Compound  Space group  System  Functional  Result
Ca2Zn3 (100) surface  Immm, #71  d_slab = 6.6 Å  DFT (r2SCAN)  density of electronic states g(E) within roughly 0.2 eV on either side of the Fermi level 0.616 states/eV per atom
InFeTa2O8  Cm  -  OFR2  direction-averaged hole mass mh (harmonic mean) 3.668 m_e; highest spin magnetic moment among all atomic sites 4.017 μ_B